formula & system & method & remark & result \\
\hline
β-Ga2O3 (C2/m) with Se on 2.78% of the O sites (1.6×10²¹ cm⁻³) & periodic array of neutral dopants, site beside 3 Ga (1 of them tetrahedral), at the undoped r2SCAN lattice, no spin-orbit coupling & TASK on r2SCAN geometries & not checked against measurements & host-core-aligned shift of the valence band maximum (VBM) with doping -0.125 eV; spectral weight retained by the valence band edge 72 %; percentage contribution of selenium to the valence band maximum (VBM) 2.0 %; ΔE_CBM (doped minus undoped, host cores aligned) 0.127 eV; fraction of spectral weight preserved at the conduction band edge 96 %; selenium character of the conduction band edge 1.6 % \\
InGaZnO4 (R3m) with Ta on 6.25% of the In sites (7.7×10²⁰ cm⁻³) & crystal with Ga and Zn in separate layers, periodic array of neutral dopants, at the undoped r2SCAN lattice, no spin-orbit coupling & DFT (r2SCAN) & not checked against measurements & host-core-aligned shift of the valence band maximum (VBM) with doping 0.014 eV; spectral weight retained by the valence band edge 99 %; percentage contribution of tantalum to the valence band maximum (VBM) 0.0 %; ΔE_CBM (doped minus undoped, host cores aligned) -0.016 eV; fraction of spectral weight preserved at the conduction band edge 99 %; tantalum character of the conduction band edge 1.0 % \\
cubic SiC (3C, F-43m) doped with 7.6×10²⁰ cm⁻³ Sn (1.56% of the Si sites) & periodic dopants in the neutral charge state, lattice vectors of the r2SCAN-relaxed undoped host, spin-orbit effects omitted & LAK on r2SCAN geometries & not checked against measurements & host-core-aligned shift of the valence band maximum (VBM) with doping 0.020 eV; spectral weight retained by the valence band edge 94 %; percentage contribution of tin to the valence band maximum (VBM) 2.3 %; ΔE_CBM (doped minus undoped, host cores aligned) 0.003 eV; fraction of spectral weight preserved at the conduction band edge 99 %; tin character of the conduction band edge 2.1 % \\
2H-WS2 (P63/mmc) with As on 2.08% of the S sites (7.7×10²⁰ cm⁻³) & bulk layered crystal, periodic array of neutral dopants, at the undoped r2SCAN+rVV10 lattice, no spin-orbit coupling & LAK on r2SCAN+rVV10 geometries & not checked against measurements & host-core-aligned shift of the valence band maximum (VBM) with doping 0.087 eV; spectral weight retained by the valence band edge 97 %; percentage contribution of arsenic to the valence band maximum (VBM) 2.0 %; ΔE_CBM (doped minus undoped, host cores aligned) 0.023 eV; fraction of spectral weight preserved at the conduction band edge 97 %; arsenic character of the conduction band edge 0.2 % \\
diamond-cubic Si (Fd-3m) with 3.12% of its atoms replaced by As (1.5×10²¹ cm⁻³) & periodic dopants in the neutral charge state, lattice vectors of the r2SCAN-relaxed undoped host, spin-orbit effects omitted & TASK on r2SCAN geometries & not checked against measurements & host-core-aligned shift of the valence band maximum (VBM) with doping -0.109 eV; spectral weight retained by the valence band edge 98 %; percentage contribution of arsenic to the valence band maximum (VBM) 3.2 %; ΔE_CBM (doped minus undoped, host cores aligned) -0.140 eV; fraction of spectral weight preserved at the conduction band edge 91 %; arsenic character of the conduction band edge 7.5 % \\
As-doped 2H-MoS2 (P63/mmc) with 2.08% of S sites substituted (7.7×10²⁰ cm⁻³) & layered bulk, neutral dopants in a periodic supercell, undoped r2SCAN+rVV10 lattice parameters, without SOC & TASK on r2SCAN+rVV10 geometries & not checked against measurements & host-core-aligned shift of the valence band maximum (VBM) with doping 0.085 eV; spectral weight retained by the valence band edge 96 %; percentage contribution of arsenic to the valence band maximum (VBM) 2.1 %; ΔE_CBM (doped minus undoped, host cores aligned) 0.012 eV; fraction of spectral weight preserved at the conduction band edge 96 %; arsenic character of the conduction band edge 0.1 % \\
F-43m GaAs containing 8.1×10²⁰ cm⁻³ of C_Ga defects (3.7% of Ga sites) & periodic dopants in the neutral charge state, lattice vectors of the r2SCAN-relaxed undoped host, spin-orbit effects omitted & DFT (r2SCAN) & not checked against measurements & host-core-aligned shift of the valence band maximum (VBM) with doping -0.025 eV; spectral weight retained by the valence band edge 97 %; percentage contribution of carbon to the valence band maximum (VBM) 0.4 % \\
InGaZnO4 (R3m) with Hf on 6.25% of the Ga sites (7.7×10²⁰ cm⁻³) & crystal with Ga and Zn in separate layers, periodic array of neutral dopants, at the undoped r2SCAN lattice, no spin-orbit coupling & DFT (r2SCAN) & not checked against measurements & host-core-aligned shift of the valence band maximum (VBM) with doping -0.026 eV; spectral weight retained by the valence band edge 96 %; percentage contribution of hafnium to the valence band maximum (VBM) 0.1 %; ΔE_CBM (doped minus undoped, host cores aligned) 0.021 eV; fraction of spectral weight preserved at the conduction band edge 99 %; hafnium character of the conduction band edge 0.7 % \\
P63mc 4H-SiC with 0.781% substitution of C by P (3.8×10²⁰ cm⁻³) & neutral dopant in a periodic supercell, quasi-cubic site with 4 Si neighbors, undoped r2SCAN lattice parameters, 3m site symmetry, without SOC & TASK on r2SCAN geometries & not checked against measurements; another form is close in energy, and other methods may prefer it & host-core-aligned shift of the valence band maximum (VBM) with doping -0.003 eV; spectral weight retained by the valence band edge 99 %; percentage contribution of phosphorus to the valence band maximum (VBM) 0.6 %; ΔE_CBM (doped minus undoped, host cores aligned) -0.050 eV; fraction of spectral weight preserved at the conduction band edge 92 %; phosphorus character of the conduction band edge 1.5 % \\
In-site-doped In2O3 (Ia-3) with [La]/([La] + [In]) = 3.12% (9.5×10²⁰ cm⁻³) & periodically repeated neutral dopants, site with 6 O neighbors and point symmetry 2, r2SCAN lattice constants of the pristine host, no SOC & TASK on r2SCAN geometries & not checked against measurements; another form is close in energy, and other methods may prefer it & host-core-aligned shift of the valence band maximum (VBM) with doping -0.021 eV; spectral weight retained by the valence band edge 96 %; percentage contribution of lanthanum to the valence band maximum (VBM) 1.6 %; ΔE_CBM (doped minus undoped, host cores aligned) 0.111 eV; fraction of spectral weight preserved at the conduction band edge 95 %; lanthanum character of the conduction band edge 0.3 % \\
InAs (space group F-43m) doped with Bi to 1.1×10²¹ cm⁻³ (6.25% substitution of As) & non-SOC calculation, ordered array of charge-neutral dopants, undoped r2SCAN+rVV10 cell parameters & DFT (r2SCAN) & not checked against measurements & host-core-aligned shift of the valence band maximum (VBM) with doping 0.116 eV; spectral weight retained by the valence band edge 93 %; percentage contribution of bismuth to the valence band maximum (VBM) 11 %; ΔE_CBM (doped minus undoped, host cores aligned) 0.047 eV; fraction of spectral weight preserved at the conduction band edge 98 %; bismuth character of the conduction band edge 2.2 % \\
W-substituted β-Ga2O3 (C2/m, W on Ga sites, W/(W+Ga) = 8.33 at.%, 3.2×10²¹ cm⁻³) & ordered neutral dopants, site CN = 6 (O neighbors), undoped-host lattice (r2SCAN), site sym. m, w/o SOC & DFT (r2SCAN) & not checked against measurements; dopant states pin the Fermi level, so the carrier count is an estimate & host-core-aligned shift of the valence band maximum (VBM) with doping -0.099 eV; spectral weight retained by the valence band edge 96 %; percentage contribution of tungsten to the valence band maximum (VBM) 0.2 %; exchange splitting of the valence band maximum (minority minus majority spin) 0.040 eV; ΔE_CBM (doped minus undoped, host cores aligned) 0.209 eV; fraction of spectral weight preserved at the conduction band edge 72 % \\
F-43m InAs containing 5.6×10²⁰ cm⁻³ of O_As defects (3.12% of As sites) & non-SOC calculation, ordered array of charge-neutral dopants, undoped r2SCAN+rVV10 cell parameters & HSE06 on r2SCAN geometries & not checked against measurements; its carriers are neither clearly free nor bound & host-core-aligned shift of the valence band maximum (VBM) with doping -0.067 eV; spectral weight retained by the valence band edge 92 %; percentage contribution of oxygen to the valence band maximum (VBM) 0.9 % \\
Nb-substituted β-Ga2O3 (C2/m, Nb on Ga sites, Nb/(Nb+Ga) = 8.33 at.%, 3.2×10²¹ cm⁻³) & ordered neutral dopants, site CN = 6 (O neighbors), undoped-host lattice (r2SCAN), site sym. m, w/o SOC & TASK on r2SCAN geometries & not checked against measurements; dopant states pin the Fermi level, so the carrier count is an estimate & host-core-aligned shift of the valence band maximum (VBM) with doping -0.083 eV; spectral weight retained by the valence band edge 96 %; percentage contribution of niobium to the valence band maximum (VBM) 0.2 %; exchange splitting of the valence band maximum (minority minus majority spin) 0.005 eV; ΔE_CBM (doped minus undoped, host cores aligned) 0.236 eV; fraction of spectral weight preserved at the conduction band edge 85 % \\
4H-SiC (P63mc) doped with gallium to 1.0×10²¹ cm⁻³ (2.08% of the silicon sites) & dopants: neutral and periodic, site: hexagonal, neighbors: 4 C, lattice: undoped r2SCAN, site symmetry: 3m, SOC: off & LAK on r2SCAN geometries & not checked against measurements; another form is close in energy, and other methods may prefer it & host-core-aligned shift of the valence band maximum (VBM) with doping 0.098 eV; spectral weight retained by the valence band edge 90 %; percentage contribution of gallium to the valence band maximum (VBM) 3.1 %; ΔE_CBM (doped minus undoped, host cores aligned) 0.077 eV; fraction of spectral weight preserved at the conduction band edge 99 %; gallium character of the conduction band edge 0.7 % \\
P63mc 4H-SiC with 1.56% substitution of C by P (7.6×10²⁰ cm⁻³) & dopants: neutral and periodic, site: hexagonal, neighbors: 4 Si, lattice: undoped r2SCAN, site symmetry: 3m, SOC: off & DFT (r2SCAN) & not checked against measurements; another form is close in energy, and other methods may prefer it & host-core-aligned shift of the valence band maximum (VBM) with doping -0.004 eV; spectral weight retained by the valence band edge 98 %; percentage contribution of phosphorus to the valence band maximum (VBM) 2.3 %; ΔE_CBM (doped minus undoped, host cores aligned) -0.082 eV; fraction of spectral weight preserved at the conduction band edge 95 %; phosphorus character of the conduction band edge 1.9 % \\
Ta-doped InGaZnO4 (R3m, 6.25% of Ga sites, 7.7×10²⁰ cm⁻³) & crystalline, separate Ga and Zn layers, periodic dopants (q = 0), undoped r2SCAN cell, w/o SOC & DFT (r2SCAN) & not checked against measurements & host-core-aligned shift of the valence band maximum (VBM) with doping -0.040 eV; spectral weight retained by the valence band edge 91 %; percentage contribution of tantalum to the valence band maximum (VBM) 0.1 %; ΔE_CBM (doped minus undoped, host cores aligned) -0.022 eV; fraction of spectral weight preserved at the conduction band edge 99 %; tantalum character of the conduction band edge 0.6 % \\
F-43m InAs containing 2.8×10²⁰ cm⁻³ of S_As defects (1.56% of As sites) & non-SOC calculation, ordered array of charge-neutral dopants, undoped r2SCAN+rVV10 cell parameters & LAK on r2SCAN geometries & not checked against measurements & host-core-aligned shift of the valence band maximum (VBM) with doping -0.030 eV; spectral weight retained by the valence band edge 98 %; percentage contribution of sulfur to the valence band maximum (VBM) 0.4 %; ΔE_CBM (doped minus undoped, host cores aligned) -0.062 eV; fraction of spectral weight preserved at the conduction band edge 98 %; sulfur character of the conduction band edge 0.9 % \\
titanium-doped SnO2 (space group P42/mnm) with 6.25% of the tin substituted (1.7×10²¹ dopant atoms/cm³) & periodic dopants in the neutral charge state, lattice vectors of the r2SCAN-relaxed undoped host, spin-orbit effects omitted & LAK on r2SCAN geometries & not checked against measurements & host-core-aligned shift of the valence band maximum (VBM) with doping 0.055 eV; spectral weight retained by the valence band edge 99 %; percentage contribution of titanium to the valence band maximum (VBM) 0.0 %; ΔE_CBM (doped minus undoped, host cores aligned) 0.206 eV; fraction of spectral weight preserved at the conduction band edge 93 %; titanium character of the conduction band edge 1.6 % \\
hexagonal ZnO (P63mc) in which Ta substitutes for 2.08% of the Zn (dopant concentration 8.8×10²⁰ cm⁻³) & neutral dopant in a 3m configuration, repeated periodically, cell clamped at the dopant-free r2SCAN lattice, SO coupling ignored & DFT (r2SCAN) & not checked against measurements; its carriers are neither clearly free nor bound & host-core-aligned shift of the valence band maximum (VBM) with doping -0.036 eV; spectral weight retained by the valence band edge 82 %; percentage contribution of tantalum to the valence band maximum (VBM) 0.1 % \\
F-43m SiGe containing 3.7×10²⁰ cm⁻³ of Bi_Ge defects (1.56% of Ge sites) & long-range-ordered alloy, regularly spaced neutral dopants, constrained to the pristine r2SCAN cell, no SO coupling & DFT (r2SCAN) & not checked against measurements & host-core-aligned shift of the valence band maximum (VBM) with doping -0.015 eV; spectral weight retained by the valence band edge 100 %; percentage contribution of bismuth to the valence band maximum (VBM) 1.1 %; ΔE_CBM (doped minus undoped, host cores aligned) -0.043 eV; fraction of spectral weight preserved at the conduction band edge 95 %; bismuth character of the conduction band edge 3.3 % \\
cubic SiC (3C, F-43m) doped with 4.5×10²⁰ cm⁻³ Sb (0.926% of the Si sites) & periodic dopants in the neutral charge state, lattice vectors of the r2SCAN-relaxed undoped host, spin-orbit effects omitted & DFT (r2SCAN) & not checked against measurements & host-core-aligned shift of the valence band maximum (VBM) with doping -0.018 eV; spectral weight retained by the valence band edge 99 %; percentage contribution of antimony to the valence band maximum (VBM) 0.3 %; ΔE_CBM (doped minus undoped, host cores aligned) -0.031 eV; fraction of spectral weight preserved at the conduction band edge 100 %; antimony character of the conduction band edge 3.0 % \\
F-43m GaAs containing 6.9×10²⁰ cm⁻³ of Bi_As defects (3.12% of As sites) & periodic dopants in the neutral charge state, lattice vectors of the r2SCAN-relaxed undoped host, spin-orbit effects omitted & LAK on r2SCAN geometries & not checked against measurements & host-core-aligned shift of the valence band maximum (VBM) with doping 0.098 eV; spectral weight retained by the valence band edge 93 %; percentage contribution of bismuth to the valence band maximum (VBM) 7.6 %; ΔE_CBM (doped minus undoped, host cores aligned) 0.004 eV; fraction of spectral weight preserved at the conduction band edge 94 %; bismuth character of the conduction band edge 0.5 % \\
3C-SiC (F-43m) with Te on 3.7% of the Si sites (1.8×10²¹ cm⁻³) & periodic array of neutral dopants, at the undoped r2SCAN lattice, site symmetry -43m, no spin-orbit coupling & DFT (r2SCAN) & not checked against measurements; another form is close in energy, and other methods may prefer it & host-core-aligned shift of the valence band maximum (VBM) with doping -0.118 eV; spectral weight retained by the valence band edge 97 %; percentage contribution of tellurium to the valence band maximum (VBM) 0.7 %; ΔE_CBM (doped minus undoped, host cores aligned) -0.253 eV; fraction of spectral weight preserved at the conduction band edge 97 %; tellurium character of the conduction band edge 14 % \\